dissociative ionization of gaseous FeF2(CO)3 by electron impact to give FeF2(CO)2 + CO⁺ + 2 e⁻ by PBE0-D3(BJ)//ωB97X-D3(BJ) (remark: not checked against measurements) => thermodynamic energy threshold E_thr at 0 K 14.20 eV
electron-induced heterolytic cleavage GaH3 → GaH2⁺ + H⁻ in the gas phase by B2GP-PLYP-D3(BJ)//ωB97X-D3(BJ) (remark: not checked against measurements) => thermodynamic energy threshold E_thr at 0 K 9.80 eV
electron-impact cracking of InCl2(PH3) gas to InCl2⁺ + PH3 + 2e⁻ by PBE0-D3(BJ)//ωB97X-D3(BJ) (remark: not checked against measurements) => thermodynamic energy threshold E_thr at 0 K 8.62 eV
gas-phase dissociative ionization e⁻ + (SiMeCl2)2 → CH3SiClSiCl2CH3⁺ (rearranged) + Cl + 2 e⁻, parent molecule: 1,1,2,2-tetrachloro-1,2-dimethyldisilane by ωB97M-V//ωB97X-D3(BJ) (remark: not checked against measurements) => thermodynamic energy threshold E_thr at 0 K 11.46 eV